Calculated properties

r2SCAN run on orthorhombic LuNiAl2 [Cmcm, #63], at the r2SCAN equilibrium geometry, lattice constants ordered a < c < b finished: average carrier speed at the Fermi level = 5.89 ×10⁵ m/s
HSE06 run on hexagonal HfMo2 [P63/mmc, #194], crystal structure from r2SCAN finished: average carrier speed at the Fermi level = 5.94 ×10⁵ m/s
LAK run on alpha-V2C, at the r2SCAN equilibrium geometry, lattice constants ordered a < c < b finished: average carrier speed at the Fermi level = 2.65 ×10⁵ m/s
PBEsol run on orthorhombic Ta2NiSe5, structure optimized with r2SCAN, axes chosen so that c > b > a (remark: without dispersion, so weakly bound layers or chains may lie too far apart) finished: average carrier speed at the Fermi level = 2.96 ×10⁵ m/s
LAK run on orthorhombic Re3B [Cmcm, #63], at the r2SCAN equilibrium geometry, lattice constants ordered a < c < b finished: average carrier speed at the Fermi level = 5.26 ×10⁵ m/s
r2SCAN+SOC run on WCoB [Pnma], r2SCAN structure, axes b < a < c finished: average carrier speed at the Fermi level = 2.73 ×10⁵ m/s
r2SCAN run on hexagonal LiCo6Ge6 [P6/mmm, #191], crystal structure from r2SCAN finished: average carrier speed at the Fermi level = 4.51 ×10⁵ m/s
r2SCAN run on KCu4Se3 [P4/mmm], r2SCAN structure finished: average carrier speed at the Fermi level = 3.37 ×10⁵ m/s
PBEsol run on orthorhombic PtSn4 [Ccce, #68], r2SCAN cell and atomic positions, with b > a > c finished: average carrier speed at the Fermi level = 7.33 ×10⁵ m/s
PBEsol run on tetragonal LaCo2B2 [I4/mmm, #139], crystal structure from r2SCAN finished: average carrier speed at the Fermi level = 4.19 ×10⁵ m/s
HSE06 run on Ti2Ag [I4/mmm], r2SCAN structure finished: average carrier speed at the Fermi level = 5.81 ×10⁵ m/s
r2SCAN+SOC run on monoclinic CaPtSi [P21/c, #14], r2SCAN-relaxed structure, b < a < c finished: average carrier speed at the Fermi level = 4.99 ×10⁵ m/s
PBEsol run on orthorhombic NbSn2 [Fddd, #70], structure optimized with r2SCAN, axes chosen so that c > b > a finished: average carrier speed at the Fermi level = 4.24 ×10⁵ m/s
HSE06 run on orthorhombic Pd3Si [Pnma, #62], r2SCAN cell and atomic positions, with b > a > c finished: average carrier speed at the Fermi level = 5.89 ×10⁵ m/s
r2SCAN+SOC run on monoclinic La2Ni5B4 [C2/m, #12], r2SCAN-optimized geometry with lattice parameters b < c < a finished: average carrier speed at the Fermi level = 3.14 ×10⁵ m/s
r2SCAN run on tetragonal Ca7Ni4Sn13 [P4/m, #83], crystal structure from r2SCAN finished: average carrier speed at the Fermi level = 4.10 ×10⁵ m/s
PBEsol run on cubic Ti3AlN [Pm-3m, #221], crystal structure from r2SCAN (remark: the lattice has imaginary phonons at 295 K in one or more functionals) finished: average carrier speed at the Fermi level = 1.87 ×10⁵ m/s
HSE06 run on tetragonal Hf2Ge [I4/mcm, #140], crystal structure from r2SCAN finished: average carrier speed at the Fermi level = 6.54 ×10⁵ m/s
HSE06 run on hexagonal HfCo6Ge6 [P6/mmm, #191], crystal structure from r2SCAN finished: average carrier speed at the Fermi level = 5.37 ×10⁵ m/s
LAK run on Y3InC [Pm-3m], r2SCAN structure (remark: its Fermi surface is small, so slight doping could change this greatly) finished: average carrier speed at the Fermi level = 3.16 ×10⁵ m/s
HSE06 run on hexagonal Ti5Ge3 [P63/mcm, #193], crystal structure from r2SCAN finished: average carrier speed at the Fermi level = 3.63 ×10⁵ m/s
PBEsol run on hexagonal ZrBe2 [P6/mmm, #191], crystal structure from r2SCAN (remark: the lattice has imaginary phonons at 295 K in one or more functionals) finished: average carrier speed at the Fermi level = 4.34 ×10⁵ m/s
HSE06 run on hexagonal Zr5Ir3 [P63/mcm, #193], crystal structure from r2SCAN finished: average carrier speed at the Fermi level = 3.18 ×10⁵ m/s
PBEsol run on hexagonal GeNb3S6 [P63/mcm, #193], crystal structure from r2SCAN finished: average carrier speed at the Fermi level = 3.72 ×10⁵ m/s
HSE06 run on orthorhombic Ca2Cu2Ga [Immm, #71], structure optimized with r2SCAN, axes chosen so that c > b > a finished: average carrier speed at the Fermi level = 8.04 ×10⁵ m/s
LAK run on CsCl-type LuRh, crystal structure from r2SCAN finished: average carrier speed at the Fermi level = 8.05 ×10⁵ m/s
r2SCAN run on ZrNi4Zn [F-43m], r2SCAN structure finished: average carrier speed at the Fermi level = 2.89 ×10⁵ m/s
LAK run on hexagonal BaCuP [P63/mmc, #194], crystal structure from r2SCAN finished: average carrier speed at the Fermi level = 3.75 ×10⁵ m/s
r2SCAN run on TaReSi [Ima2], r2SCAN structure, axes c < a < b finished: average carrier speed at the Fermi level = 3.12 ×10⁵ m/s
r2SCAN run on ε-Cu3Sn [Pmmn], r2SCAN structure, axes a < c < b finished: average carrier speed at the Fermi level = 11.1 ×10⁵ m/s
r2SCAN+SOC run on NiAs-type NbS [P63/mmc], r2SCAN structure (remark: the lattice has imaginary phonons at 295 K in one or more functionals) finished: average carrier speed at the Fermi level = 6.41 ×10⁵ m/s
PBEsol run on Ta2Se [P4/nmm], r2SCAN structure (remark: without dispersion, so weakly bound layers or chains may lie too far apart) finished: average carrier speed at the Fermi level = 3.04 ×10⁵ m/s